{"compound": "HfO₂", "space_group": "Pca2₁", "system": "Al–Al complex (AlHf–AlHf)", "method": "HSE06 hybrid DFT", "remark": "the host may rearrange around Al_Hf–Al_Hf(0)", "complex binding energy (energy released on pairing) for neutral defects [eV]": 1.43}